r²SCAN-D4//ωB97X-D3(BJ) gives the gas-phase dissociative ionization e⁻ + RhH2Cl → RhH2 + Cl⁺ + 2 e⁻ (remark: not checked against measurements; a species has a lower, rearranged form) a reaction threshold energy from thermochemistry at 0 K of 16.31 eV.
r²SCAN+rVV10 predicts that a shorted MIM capacitor with a wurtzite Al0.67Sc0.33N(0001) dielectric and Pd(111) electrodes (8 cation planes thick, ordered alloy with zigzag chains of the rarer cation, fcc Pd strained to fit the film, abrupt single-domain model, at the interface that the polarization points toward) (remark: not checked against measurements) has an area-normalised count of contacts from film aluminum to electrode palladium of 14.5 per nm², a minimum d(Al–Pd) across the interface (film Al, electrode Pd) of 2.52 angstrom, an average Al–Pd contact length (Al in the film, Pd in the electrode) of 2.65 angstrom, an area-normalised count of contacts from film scandium to electrode palladium of 14.5 per nm², a minimum d(Sc–Pd) across the interface (film Sc, electrode Pd) of 2.52 angstrom and an average Sc–Pd contact length (Sc in the film, Pd in the electrode) of 3.11 angstrom.
PBEsol gives an isolated Cu adatom on a monolayer of Ni grown pseudomorphically on Cu(100) (remark: the added element's arrangement is assumed) a shortest distance to an Ni atom at the transition state of the lowest-barrier hop of 2.26 angstrom, a saddle-point height over the outermost atom of the clean surface, lowest-energy hopping path of 1.74 angstrom, a Bader charge at the saddle point of the lowest-barrier hop of 0.07 e and a magnitude of the adatom's Hirshfeld spin moment at the transition state of the lowest-barrier hop of 0.03 Bohr magnetons.
ωB97M-V/SMD//B3LYP-D4 predicts that the first transition state in the aqueous cleavage of the Si-O bond of Si(OSiH3)2(OH)-OSiH3 (a cluster model of SiO2) by NH2OH (by its O) (3 further explicit waters, etchant at 1 mol/L, associative path; at this point: Si-O forms) has a Si–O(leaving group) Wiberg bond index of 0.72, an intrinsic atomic orbital (IAO) charge on the Si center of 1.89 e, an IAO-derived partial atomic charge on the O being displaced of -1.01 e and a Wiberg index for the partially formed Si-O bond of 0.20.
LAK on r²SCAN geometries predicts that an O atom (bonded to 3 In; to 3 In and 1 Ga without the defect; 3.00 Å from the defect) at an O vacancy holding two H (charge 0; as two H on metals; the missing O was bonded to 3 In and 1 Zn; nearest metals In at 1.9 Å, In at 2.5 Å, In at 2.5 Å, Zn at 2.6 Å and In at 3.6 Å) in amorphous In-Ga-Zn oxide (In:Ga:Zn = 5:1:3) (remark: such values missed their lab check; a learned potential made the glass) has a NQCC C_Q for ¹⁷O of 2.88 MHz.
r²SCAN+rVV10 predicts that an O atom (in H3OSi; bonded to H and Si; accepting an H bond from O, donating an H bond to O) of the adsorbed product of the step O-SiH3* + H2O → O-SiH2(OH)* + H2 (earlier: SiH3(NiPr2) binds at O-H and loses NiPr2 as HNiPr2) on amorphous InGaZnO4 with 6.9 OH groups/nm² (coverage 0.86 per nm²) (remark: one small patch, and a learned potential made the glass; the surface is metastable, as it has a lower form; the product may have lower forms) has an O–H bond length of 1.00 angstrom, an O–Si bond length of 1.63 angstrom, a H-bond distance as acceptor, measured to the H on the donor O of 2.07 angstrom, a length of the hydrogen bond donated to oxygen, measured between H and the acceptor of 1.62 angstrom and a height along the surface normal, measured from the adsorbate-free slab's topmost heavy atom of 0.0 angstrom.
r²SCAN+rVV10 gives a zero-bias (short-circuit) FE-HfO2(001) (Pca2_1) capacitor with two LaO-terminated LaNiO3(001) contacts (8 cation planes thick, cubic perovskite LaNiO3 strained to fit the film, abrupt single-domain model, polarization counted from cubic fluorite) (remark: not checked against measurements) a min. principal electrode strain for lattice matching to the film (tensile > 0) of -6.6 % and a maximum principal strain of the electrode matched to the film (tensile positive) of -2.7 %.
ωB97M-V//r²SCAN+rVV10 predicts that SiMe4 adsorbed on Si(100)-(2×1), with one OH and one H on each dimer, and every OH on the same side of the row (coverage 0.85 per nm², intact) (remark: not checked against measurements) has a ΔE_ads (negative means binding) of -0.43 eV.
rev-vdW-DF2 predicts that an ordered monolayer of the amine C6H7N (R-NH2 → RNH2*, R = phenyl) on bare W(110) (4.04 molecules per nm², 2 per cell) has an average number of bonds to the surface of 3 per molecule, an average length of the bonds between the molecule's nitrogen and surface tungsten of 2.34 angstrom and an average length of the bonds between the molecule's carbon and surface tungsten of 2.36 angstrom.
ωB97X-D3(BJ) gives gaseous RuH4 (name: ruthenium tetrahydride) a Hirshfeld charge of the ruthenium atom of 0.28 e, a lowest net atomic charge on H from Hirshfeld population analysis of -0.09 e and a max. Hirshfeld charge on one H atom of -0.02 e.
transition-state theory on optB88-vdW//r²SCAN+rVV10 (no better than guessing on published processes) gives the initial uptake of (2,4-dimethylpentadienyl)(ethylcyclopentadienyl)ruthenium after the inhibitor butylphosphonic acid (100 Pa; a full layer wherever it stays) on clean TiN(100) vs. a-SiO2 with 4.1 OH/nm² (precursor at 10 Pa) (remark: r2SCAN+rVV10 missed its lab check on sticking probabilities; first steps on ideal surfaces, not a film's selectivity; one patch of a glass that a learned potential made; the slab has a lower form; this approach missed its lab check on selectivity; uptake on SiO2 is rough; uptake on TiN(100) may be too low) a log10 of the uptake rate ratio, TiN(100) versus SiO2, 150 °C of -91.7, a log10 of the uptake rate ratio, TiN(100) versus SiO2, 250 °C of -73.5 and a log10 of the uptake rate ratio, TiN(100) versus SiO2, 350 °C of -60.3.
RPBE//rev-vdW-DF2 predicts that SiH3SiH adsorbed on the Si-terminated NiSi2(111) surface (remark: the same calculation in rev-vdW-DF2 missed its lab check) has a formation energy relative to SiH4(g) and H2(g) of 0.05 eV.
CCSD(T)//ωB97X-D3(BJ) gives the electron-attachment-induced cleavage of vapor-phase ZrF3(NH2) into neutral ZrF2(NH2) and the atomic fluorine anion (remark: not checked against measurements) a reaction threshold energy from thermochemistry at 0 K of 3.35 eV.
optB88-vdW//r²SCAN+rVV10 gives the reaction [C2H3O2]* + Mo(C6H6)2 → [C2H3O2]Mo(C6H6)* + C6H6 at a full inhibitor layer of acetic acid (bound by AcOH + NH2* → C2H3O2* + NH3; 4.3 per nm²), less one molecule per cell, on a-Si3N4 surface bearing 4.3 NH2 groups and 4.3 NH groups per nm² (1.16 nm² cell) (remark: not checked against measurements; a structure isn't fully relaxed; its edge-sharing tetrahedra may be unusually reactive; one patch of a glass that a learned potential made; the separated products may be too high; the slab has a lower form) a ΔE_rxn (separated reactants → separated products) of -0.33 eV.
transition-state theory on HSE06-D3(BJ)//r²SCAN+rVV10 predicts that the reaction C11H19O2* + H2O → Hthd + OH* at a full inhibitor layer of 2,2,6,6-tetramethyl-3,5-heptanedione (enol) (bound by Hthd + OH* → C11H19O2* + H2O; 1.4 per nm²) on amorphous SiO2 with 4.1 OH/nm² (1.45 nm² cell, gas at 10 Pa) (remark: r2SCAN+rVV10 missed its lab check on layers' densities and losses; one patch of a glass that a learned potential made; the reference surface relaxed to a lower form; the slab has a lower form) has an Arrhenius E_a of the reaction from the adsorbed state at 250 °C of 1.14 eV, a log10 of the rate constant from the adsorbed state in s⁻¹ at 250 °C of 0.2, a log10 of the rate constant of the reverse reaction in s⁻¹ at 250 °C of 1.6, a k_B T² d ln k_des/dT for the gaseous product at 250 °C of 0.59 eV, a log10 k in s⁻¹ for the product desorption step at 250 °C of 12.5 and a log10 of the reaction probability per surface collision at 250 °C of -12.7.
r²SCAN+rVV10 predicts that the reaction RuCpEt(CO)2 → Ru(C5H5)(CO)2* + Et* (RuCpEt(CO)2 = dicarbonyl(cyclopentadienyl)(ethyl)ruthenium) on clean Pt(111) surface (1.07 nm² cell) (remark: not checked against measurements; its electronic state is in doubt) has a reaction energy to the adsorbed products, relative to the separated reactants of -3.78 eV.
r²SCAN+rVV10 predicts that a cubic ZnO (110) slab model (rock salt, Fm-3m, 12 cation layers, no substrate) (bare) (remark: not checked against measurements) has a surface stress along the 3.01 Å cell edge (tensile positive) of -2.44 N/m, an in-plane surface stress normal to the 3.01 Å lattice vector (positive = tensile) of 6.91 N/m and a shear surface stress along the 3.01 Å cell edge (absolute value) of 0.01 N/m.
PBE0-D3(BJ)/SMD//B3LYP-D4 predicts that the aqueous reaction H2O + Sc(OH)2(NHSc(OH)2(H2O))(H2O) → Sc(OH)2(NH2)(H2O) + Sc(OH)3(H2O) (undissociated molecules at 1 mol/L in pure water, no explicit solvent) (remark: checked against only a few measurements) has a free energy of reaction ΔG_r (T = 25 °C) of -40.7 kJ/mol.
r²SCAN+rVV10 gives Al,F-codoped monoclinic ZrO2 (P21/c) with Al on 3.12% of cation sites and F on 1.56% of anion sites (stress-free, one quasi-random Zr31AlO63F cell) (remark: not checked against measurements) a smallest pseudocubic lattice constant of 5.130 angstrom, an intermediate edge length of the pseudocubic cell of 5.199 angstrom and a long-axis lattice parameter of the pseudocubic cell of 5.318 angstrom.
PBE0-D3(BJ)//ωB97X-D3(BJ) predicts that the NH2⁻ + As DEA channel of gaseous As(NH2) (remark: not checked against measurements; a ground state's spin is unsure) has a reaction threshold energy from thermochemistry at 0 K of 2.10 eV.
CCSD(T)//ωB97X-D3(BJ) gives gaseous WCl(OH) (name: chloro(hydroxo)tungsten) (remark: not checked against measurements; a ground state's spin is unsure) a vertical IE of 7.53 eV, an adiabatic ionization energy of 7.50 eV, a vertical electron affinity (VEA) of 0.66 eV and an electron affinity (adiabatic) of 1.26 eV.
r2SCAN predicts that Ce-substituted Pca2₁ Hf0.5Zr0.5O2, 6.25% of cation sites (clamped to the polar phase's (001) plane at +2% biaxial strain, in its own lowest orientation, one quasi-random Hf15Zr15Ce2O64 cell) (remark: not checked against measurements) has a smallest pseudocubic lattice constant of 5.022 angstrom, an intermediate edge length of the pseudocubic cell of 5.180 angstrom and a long-axis lattice parameter of the pseudocubic cell of 5.392 angstrom.
r2SCAN gives TiSi2 (Strukturbericht C54), (113) twin boundary, Al on Si site (substituting on the most compressed Si site, one solute atom per 0.72 nm², with a the shortest axis and c the longest) (remark: not checked against measurements) an impurity segregation energy with respect to a substitutional lattice site in bulk TiSi2 (negative if bound) of 0.25 eV.
r2SCAN predicts that copper solute at the Σ7 CSL symmetric tilt boundary (321)[-111] in fcc rhodium (substituting on the most compressed Rh site, one solute atom per 0.81 nm²) (remark: this method missed its lab check) has an energy change on moving the solute from a substitutional site in bulk Rh to the segregation site of -0.06 eV.